First-principles data

Formula, Space group, Method, Result
rhodium tetrafluoride (RhF4), No. 43, r2SCAN, V_zz at the Rh nucleus -17.6 ×10²¹ V/m²; EFG asymmetry (Rh) 0.28
SrV3(BO3)4, No. 1, r²SCAN+U, V_zz at the Sr nucleus -3.82 ×10²¹ V/m²; EFG asymmetry (Sr) 0.36; Sr NQCC (absolute value) 28.2 MHz; max. NQR freq. (Sr) 4.64 MHz